| compound | space group | system | theory | remark | ⁹¹Zr isotropic hyperfine coupling constant [MHz] |
|---|---|---|---|---|---|
| monoclinic zirconia | P2₁/c | rhodium-on-zirconium substitution (Rh(Zr)), charge -2, spin 1/2, about C1 symmetry, nucleus: Zr with 7 O at 1.98 to 2.27 Å, 3.26 Å from the atom with the most spin | r²SCAN on HSE06 geometries | hardly checked against measurements for such a metal; this charge is never the stable one; the isotropic part is numerically unsure by about 3 MHz; the isotropic part lacks core polarization; in a test radical the isotropic part was over 25% off the all-electron value | 2.43 |